DFT results

magnesium vanadium oxide MgV2O6 in C2/m, #12, neutral Mg on the vanadium site (Mg_V), 27 atoms per supercell / SCAN / calculated widest gap near the Fermi level 1.700 eV / calculated gap between filled and empty levels 1.700 eV
strontium magnesium arsenide SrMg2As2 in P-3m1, #164, neutral Sr interstitial (Sr_i), -3% biaxial strain in the (0001) plane of the ordered structure, 30-atom supercell / DFT (PBE) / calculated widest gap near the Fermi level 1.139 eV / calculated gap between filled and empty levels 0.000 eV
TiSiC2 in Cm, As substituting for C (site 8 of 8), 1 in 24 / DFT-LDA (remark: doubtful: the moment doesn't fit the electron count, so bands are partly filled on this k-mesh) / calculated widest gap near the Fermi level 0.462 eV / calculated gap between filled and empty levels 0.000 eV
ZrTi2GeO8 in Pm, neutral Ge-on-Ti antisite (site 2 of 2), 24-atom cell / r2SCAN+rVV10 / calculated widest gap near the Fermi level 3.616 eV / calculated gap between filled and empty levels 3.616 eV